Task: estimate the r2SCAN+rVV10 result for monoclinic Cd1 Cu2 O4 Pt1 (#12).
Answer: density 7.82 g/cm³, energy relative to competing phases 101 meV/atom and cohesive energy 4.18 eV atom⁻¹

Q: What does r2SCAN+rVV10 give for triclinic As1 Bi1 Na2 S4 (#1)?
A: The atomic volume is 23.4 Å^3/atom.

Task: estimate the G0W0 with spin-orbit coupling result for orthorhombic Cs2 Se4 Zn3 (#72).
Answer: calculated bandgap energy 3.65 eV

Q: What does HSE06 hybrid DFT give for monoclinic Cu2 O11 Ta4 (#15) (temperature: 300)?
A: The isotropic average of κl at room temperature in the absence of isotopic disorder (HSE06 Boltzmann transport calculation) is 2.70 W/(m K), the four-phonon scattering fraction for heat-carrying phonons at room temperature (BTE, HSE06) is 14.1 % and the cutoff MFP giving half of the total lattice thermal conductivity at room temperature by the BTE with the HSE06 hybrid functional is 8.0 nm.

Q: What does r2SCAN meta-GGA give for RhGa5 (I4/mcm)?
A: The shear modulus of elasticity is 32 GPa and the modulus of elasticity is 88 GPa.

Task: estimate the perturbation theory (r2SCAN) result for Bi4Se3S3 (Pmc21).
Answer: ion-clamped dielectric constant passed to AMSET 13.6

Task: estimate the r2SCAN+U result for SnW2O6 (P42/mnm).
Answer: formation energy from the elements -1.97 eV atom⁻¹

Q: What does HSE06+D3 give for PdSn2S6 (P-31m)?
A: The atomic volume is 20.6 Å^3/atom.

Task: estimate the r2SCAN meta-GGA result for cubic Bi2 Co3 O9 (#197).
Answer: shear modulus of elasticity 67 GPa and modulus of elasticity 165 GPa

Q: What does Boltzmann equation in r2SCAN+U, with Ag's mass set to 23 give for monoclinic Ag1 Cu2 Na1 O4 (#12) (temperature: 300, mass of: Ag, mass: 23.0)?
A: The directionally averaged κL at room temperature from the r2SCAN+U phonon BTE with one element's mass altered is 12.71 W/(m K), the largest eigenvalue of the κl tensor at room temperature (Peierls–Boltzmann equation, r2SCAN+U, mass of one species rescaled) is 31.91 W/(m K), the minimum over directions of the lattice thermal conductivity κl at room temperature from r2SCAN+U Boltzmann transport with mass substitution on one element is 2.49 W/(m K), the lattice thermal conductivity anisotropy ratio κ_max/κ_min at room temperature (BTE, r2SCAN+U, one element's mass changed) is 12.80, the r2SCAN+U BTE mean phonon thermal conductivity κph at room temperature with no isotope disorder and the mass of one element substituted is 12.80 W/(m K) and the mean phonon Γ/ω at room temperature (r2SCAN+U BTE, atomic mass of one species altered) is 2.11 %.

Task: estimate the HSE06 hybrid DFT result for Mg2Sn3O8 (P63mc).
Answer: atomic volume 12.1 Å^3/atom

Task: estimate the r2SCAN meta-GGA result for rhombohedral B12 Ta5 (#166).
Answer: magnetization M 0.00 Bohr magnetons per atom